1. CaF2 (P-62m), neutral F vacancy (11-fold site), 54-atom cell: r²SCAN+D3(BJ)-ATM calculated max. energy gap near EF 5.757 eV, calculated ε(lowest unoccupied) − ε(highest occupied) 1.256 eV [measured: undoped CaF2 (Fm-3m): band gap 12.1 eV (bulk)]
2. GeHfO4 (#113): HISS calculated max. energy gap near EF 5.624 eV, calculated ε(lowest unoccupied) − ε(highest occupied) 5.624 eV
3. alpha-BiFeO3, Bi-site Li (Li_Bi), 1 of 8 replaced: optB88-vdW calculated max. energy gap near EF 0.222 eV, calculated ε(lowest unoccupied) − ε(highest occupied) 0.222 eV
4. GeSi7 (I-42m), Al substituting for Si (site 2 of 3), 1 in 28: r²SCAN calculated max. energy gap near EF 0.521 eV, calculated ε(lowest unoccupied) − ε(highest occupied) 0.000 eV